crystal  space group  case  theory  result
Ga3 In2 P2 Sb3 (010) surface  Cm, No. 8  thickness t = 6.4 Å  HSE06  valence band maximum below the vacuum level 5.3 eV
InBiTe2  R3m  (11-20) surface, 6.6 Å film  GGA-PBEsol  valence band maximum below the vacuum level 4.3 eV
Ag2CdGeS2Se2  Fmm2  -  GGA-PBEsol  cell volume per atom 24 Å³ per atom
Cd1 Mg1 P4 Si2  I-4, No. 82  mercury incorporated on the cadmium sublattice (HgCd), 1 out of 4  r²SCAN  a-axis lattice constant 5.692 Å; c 10.36 Å; doped-site bond distance d_avg, averaged over the 4 nearest neighbours 2.575 Å; per-atom volume change ΔV/V0 -0.046 %